Computed values

Compound	Space group	Case	Method	Remark	Result
4H-SiC	P63mc	vanadium (V, which isn't a vacancy) on Si's site next to a vacancy of C, 4H polytype, charge -2, spin 1/2, on the hexagonal site of C and the quasi-cubic site of Si, about Cs symmetry, nucleus: Si with 3 C at 1.92 to 1.96 Å and 1 V at 2.58 Å, 2.58 Å from the atom with the most spin, mean of 2 alike	DD-PBE0 on HSE06 geometries	the isotropic part lacks core polarization	isotropic hyperfine interaction with the ²⁹Si nucleus 76.6 MHz; b(²⁹Si) (A∥ = a + 2b) 4.00 MHz
Si–N bond scission by NH4⁺/HF2⁻ in water for the SiH(OH)2-NHSiH3 cluster model of silicon nitride	-	extra explicit H2O: 3, etchant: 1 mol/L, preassociated, mechanism: associative	r2SCAN-D4/SMD//B3LYP-D4	this method missed its lab check	G(product complex) − G(separated reactants) at 25 °C -30.3 kJ/mol
amorphous LaAlO3 network	-	reaction La-O + HBr → La-Br + H-O of one molecule with one La-O bond, at one typical 2.67 Å bond of the attacked LaO7 unit, leaving-group O attached to 1 Al and 3 La, its other bonds at 100°, 102° and 103° to this one	PBE0-D3(BJ) on r2SCAN+rVV10 geometries	the same calculation in r2SCAN+rVV10 missed its lab check on reaction energies; a learned potential made the glass; other bonds change too; the search is unsure in glasses with a metal; the molecule falls apart with no barrier; includes a lasting rearrangement of the glass	net reaction energy E_rxn (reference: molecule in vacuum and empty glass matrix, negative values favorable) -0.02 eV
hydroxylated α-cristobalite SiO2(101) with 4.9 single silanols per nm²	-	reaction O-SiH2(NEt2)* + O3 → O-SiH(NEt2)(OOOH)* (oxidant's insertion; following O-H* + SiH2(NEt2)2 → O-SiH2(NEt2)* + HNEt2; the grafted Si is bonded to one O of the surface), 1.63 nm² surface cell	r2SCAN+rVV10	-	interatomic distance of the newly created Si-O bond in the reaction product 1.69 Å; interatomic distance of the newly created H-O bond in the reaction product 1.00 Å
CH3 adsorbed on the Si-terminated NiSi2(111) surface pre-covered by 9.5 Cl nm⁻²	-	surface cell area 1.15 nm²	rev-vdW-DF2	the surface itself rearranges; the layer rearranges into a higher form than its reference, and a lower one may exist	Bader net charge Q_ads -0.56 e; change in surface work function after adsorption -0.18 eV; ω_max of the adsorbate (harmonic) 3057 cm⁻¹
a-InZnO (In:Zn = 1:1)	-	O atom (bonded to 1 In and 3 Zn; 3.19 Å from the defect) at an O vacancy (charge 0; the missing O was bonded to 1 In and 2 Zn; nearest metals Zn at 1.4 Å, Zn at 1.7 Å, In at 1.9 Å, Zn at 3.4 Å and Zn at 3.5 Å)	HSE06 on r2SCAN geometries	such values missed their lab check; a learned potential made the glass	¹⁷O quadrupole coupling constant (C_Q) -2.87 MHz
H-decorated V_O near the interface between SiO2 and the polar GaN surfaces	-	GaN(0001)/a-SiO2, Ga face, interface 1, distance 2.5 Å into a-SiO2	HISS	one site in one model; the defect moves or rebonds away from this site; the passivant doesn't stay bonded at the defect; not checked against measurements	E_bind of H (isolated-atom reference, positive = stable against loss of the atom), same charge +2 with and without the atom 1.95 eV; binding energy (BE) relative to gas-phase atomic H (EF − E_VBM = 0 in GaN, positive means bound) 4.94 eV; H binding energy relative to the gas-phase atom (positive when bound, EF midway between the VBM and CBM of GaN) 3.16 eV
single Ru adatom at a square-microfacet (A-type) step on Ru(0001) with Al occupying every third site along its edge	-	-	transition-state theory on RPBE with PBEsol's prefactor	the same calculation in r2SCAN+rVV10 missed its lab check on barriers; the added element's arrangement is assumed; the prefactor is assumed, and may be tenfold off	per-path rate constant for interlayer exchange down the step at 25 °C 11000 s⁻¹; per-path rate constant for interlayer exchange down the step at 100 °C 570000 s⁻¹; per-path rate constant for interlayer exchange down the step at 250 °C 5e+07 s⁻¹; per-path rate constant for interlayer exchange down the step at 400 °C 5.9e+08 s⁻¹